Computed values

## the gas-phase reaction Pt(dmap)2 + H2O → Pt(OH)(dmap) + Hdmap, dmap: 1-dimethylamino-2-propoxo
transition-state theory on ωB97M-V//PBE0-D3(BJ) results
remark: not checked against measurements; the saddle lies below the separated products; the barrier from the reactants' complex may be much higher
log10 of the rate per molecule in s⁻¹ at a co-reactant partial pressure of 100 Pa and 200 °C: -10.5
log10 of the rate per molecule in s⁻¹ at a co-reactant partial pressure of 100 Pa and 300 °C: -6.8
log10 of the rate per molecule in s⁻¹ at a co-reactant partial pressure of 100 Pa and 400 °C: -4.6